Q: What does r2SCAN meta-GGA give for an unsupported 0.77-nm-thick nanosheet with (100) faces, made of NiSi (nickel monosilicide) in Pnma, #62 (12 atomic layers, Si termination top and bottom, bulk-truncated d12(Si–Ni) = 0.87 Å, ordered N adatoms (5.4 nm⁻²) on the top face only) (remark: not checked against measurements; partly reconstructed from the ideal cut)?
A: The [E(slab + n N) − E(slab) − (n/2) E(N2)]/n without ZPE is -0.34 eV.